{"formula": "AlBN2", "sg": "Pm", "case": "-1.5% biaxial strain in the (100) plane", "xc": "HLE16", "theoretical band gap [eV]": 2.31}
{"formula": "In3GaTe4I4", "sg": "P1", "xc": "r²SCAN+D3(BJ)", "hole mass (harmonic mean over directions) [m_e]": 0.456, "shear modulus (Hill average) [GPa]": 7.62, "Young's modulus (Hill average) [GPa]": 19.34, "highest zone-centre vibration of the computed cell [cm⁻¹]": 235.2, "energy of mixing from InTeI and GaTeI in the C2/m structure [meV/atom]": 3.713, "Poisson's ratio (Hill average)": 0.270}
{"formula": "barium strontium oxide (BaSrO4)", "sg": "Pmmm", "case": "1/1 SL", "xc": "r²SCAN+D3(BJ)-ATM", "formation energy [eV per atom]": -2.05}
{"formula": "RbAsTe2", "sg": "R3m", "xc": "PBEsol", "remark": "without LO-TO splitting", "highest zone-center phonon [cm⁻¹]": 183}
{"formula": "sodium strontium lanthanum telluride (NaSr2LaTe4)", "sg": "P2/m", "xc": "PET-OMAD-S (machine-learned potential)", "formation energy [eV per atom]": -1.48}
{"formula": "Co-Rh-Zn compound CoRh2Zn", "sg": "Cmmm", "case": "at the lattice parameters of IrRh2Zn", "xc": "HSE06", "density of states within about 0.2 eV of the Fermi level [states/eV per atom]": 0.494, "spin polarisation near the Fermi level [%]": -47.24, "largest spin moment on one atom [μB]": 2.338}
{"formula": "BeCu2GeTeSe3", "sg": "P1", "xc": "r²SCAN+D3(BJ)", "formation energy [eV per atom]": -0.36}
{"formula": "Ti-W-Ga compound TiW2Ga", "sg": "P4/mmm", "xc": "r²SCAN-L", "formation energy [eV per atom]": -0.04}
{"formula": "Al3BP3Sb", "sg": "Amm2", "xc": "PBEsol", "remark": "doubtful", "mean electronic relative permittivity": 10.12, "long-wavelength refractive index (mean over directions)": 3.181}
{"formula": "magnesium cadmium sulfide (MgCd3S4)", "sg": "P-43m", "xc": "PET-OMat-S (machine-learned potential)", "volume [Å³ per atom]": 25.4}
{"formula": "Ge7Si", "sg": "Cm", "case": "+2.25% shear strain between [100] and [010]", "xc": "PBEsol", "remark": "without LO-TO splitting", "highest zone-center phonon [cm⁻¹]": 384}
{"formula": "MgIn2GeN4", "sg": "Pm", "xc": "LDA", "volume [Å³ per atom]": 13.6}
{"formula": "InAl3PSb3", "sg": "R3m", "case": "-2% uniaxial strain along [11-20]", "xc": "r2SCAN", "lowest optical phonon at the zone centre (negative if imaginary) [cm⁻¹]": 41.49}
{"formula": "Cr-Mn-Al compound Cr2Mn3Al", "sg": "P4/mmm", "xc": "LDA", "density of states within about 0.2 eV of the Fermi level [states/eV per atom]": 0.709}
{"formula": "Pt-Pd-Au compound Pt10PdAu", "sg": "C2/m", "xc": "optB88-vdW", "remark": "doubtful: it includes the strain energy of another functional's geometry", "energy of mixing from Pt5Pd and Pt5Au in the Cmmm structure [meV/atom]": 3.270}
{"formula": "D022 VAl3", "sg": "I4/mmm", "case": "biaxially strained by -0.5% in the (110) plane", "xc": "PBEsol", "volume [Å³ per atom]": 14.3}
{"formula": "Rh-Cu-Ni-Al compound Rh6CuNiAl4", "sg": "I4/mmm", "case": "biaxially strained by -2.25% in the (100) plane, cell otherwise fixed", "xc": "HSE06", "magnetic moment [μB per atom]": 0.14}
{"formula": "Cu3PS4", "sg": "Pmn21", "case": "biaxially strained by -1.5% in the (010) plane", "xc": "PBEsol", "lowest optical phonon at the zone centre (negative if imaginary) [cm⁻¹]": 65.46}
{"formula": "Ta-Ti-Co compound TaTi2Co9", "sg": "P-3m1", "xc": "r2SCAN", "volume [Å³ per atom]": 11.3}
{"formula": "zinc selenide (ZnSe)", "sg": "P3m1", "case": "biaxially strained by +3% in the (0001) plane, cell otherwise fixed", "xc": "PBEsol", "energy relative to the unstrained cell [meV/atom]": 18.14, "mean in-plane stress, positive in tension [GPa]": 4.052}
{"formula": "calcium palladium gold phosphide (CaPdAuP2)", "sg": "I-4m2", "xc": "LDA", "volume [Å³ per atom]": 17.0}
{"formula": "zinc silver tin telluride (ZnAg2SnTe4)", "sg": "I-42m", "xc": "MACE-MPA-0 (machine-learned potential)", "bulk modulus [GPa]": 35}
{"formula": "Mg2BrI3", "sg": "Pm", "case": "-1.5% uniaxial strain parallel to [010]", "xc": "LDA", "lowest optical phonon at the zone centre (negative if imaginary) [cm⁻¹]": 63.92}
{"formula": "Al5N4Sb", "sg": "R3m", "xc": "r2SCAN", "lowest optical phonon at the zone centre (negative if imaginary) [cm⁻¹]": 33.62}
{"formula": "Ru-Cu-Al compound Ru2CuAl9", "sg": "P-3m1", "xc": "PET-OMat-S (machine-learned potential)", "lowest optical phonon at the zone centre (negative if imaginary) [cm⁻¹]": 80.51}
{"formula": "indium oxide (In2O3)", "sg": "R-3", "case": "+2.25% shear deformation between [11-20] and [1-100]", "xc": "evGW0@PBEsol", "theoretical band gap [eV]": 2.46, "experimental value": "In2O3 (Ia-3): optical gap = 3.75 eV (undoped)"}
{"formula": "magnesium mercury sulfide (MgHg4S5)", "sg": "I-4m2", "xc": "PBEsol", "elastic constant C44 [GPa]": 24.27, "Poisson's ratio (Hill average)": 0.377, "longitudinal speed of sound in a polycrystal [km/s]": 3.493, "transverse speed of sound in a polycrystal [km/s]": 1.555, "elastic Debye temperature [K]": 179.2}
{"formula": "Cr-Co compound CrCo4", "sg": "I4/m", "xc": "mBEEF", "remark": "doubtful", "magnetic moment [μB per atom]": 0.85}
{"formula": "YFeB2O6", "sg": "R-3", "xc": "HSE06", "remark": "not the ground state; without LO-TO splitting", "highest zone-center phonon [cm⁻¹]": 1258}
{"formula": "CsRbNa2BrCl3", "sg": "Cm", "xc": "PBEsol+D3(BJ)", "remark": "doubtful", "hole mass (harmonic mean over directions) [m_e]": 1.364}
{"formula": "HfNi2Cu", "sg": "I-4m2", "xc": "SevenNet-l3i5 (machine-learned potential)", "elastic constant C44 [GPa]": 61.64, "Poisson's ratio (Hill average)": 0.379, "longitudinal speed of sound in a polycrystal [km/s]": 4.663, "transverse speed of sound in a polycrystal [km/s]": 2.059, "elastic Debye temperature [K]": 291.0}
{"formula": "MgMo2Se4", "sg": "Fd-3m", "xc": "r2SCAN", "remark": "not the ground state", "density [g/cm³]": 5.282, "mean distance to the nearest neighbour [Å]": 2.601, "lattice constant a [Å]": 11.02, "mean distance from the Se site to its 4 nearest neighbours [Å]": 2.630}